Computed values

With RPBE ΔSCF on r2SCAN+rVV10 geometries, we obtain for a surface Ta atom (bonded to 3 N, and to N and Si of the adsorbate; 0.1 Å above the adsorbate-free surface's top heavy atom) beside reacted SiMe2(NMe2)2 (split into C4H12NSi (on Ta) and C2H6N (on Ta)) on bare θ-TaN(0001), ending in Ta (surface coverage 1.12 nm⁻²) (remark: its lab check passed, but had no case like this; the surface is metastable, as it has a lower form; its calibration, in a metal, may not carry over; other products may be lower) a binding energy of the Ta 4f7/2 photoemission line (zero at the Fermi level, calibrated using one measured line) of 22.76 eV. With RPBE ΔSCF on r2SCAN+rVV10 geometries, we obtain for a surface Ta atom (bonded to 10 Ta, and to W and 2 Cl of the adsorbate; level with the adsorbate-free surface's top heavy atom; one of 4 alike) beside the adsorbed product of the step WCl5 → WCl4* + Cl* on clean Ta(110) (surface coverage 0.81 nm⁻²) (remark: its lab check passed, but had no case like this; the product may have lower forms) a binding energy of the Ta 4f7/2 photoemission line (zero at the Fermi level, calibrated using one measured line) of 22.07 eV and a ΔE_B(Ta 4f7/2) relative to the substrate line of 0.51 eV. Calculations on a Ta atom (bonded to 5 N, and to F of the surface) of intact adsorbed Ta(NMe2)5 on Si(100)-(2×1):F with F–Si–Si–F dimers (surface coverage 0.85 nm⁻²) with r2SCAN ΔSCF on r2SCAN+rVV10 geometries (remark: its lab check passed, but had no case like this; its calibration, in a metal, may not carry over; at best metastable, as a reacted form is lower; less sure for a transition metal in a compound) yield a Ta 4f7/2 binding energy (referenced to the vacuum level of the adsorbate-free surface, calibrated to one measured line) of 30.83 eV.